Task: estimate the PBE+D3(BJ) result for Li2CuS2 (P-4m2) (P-4m2 ordered phase, 33% dissimilar pairs) (remark: doubtful: it includes the strain energy of another functional's geometry).
Answer: energy per atom referenced to the P-4m2-ordered phase with 67% unlike pairs 64.87 meV per atom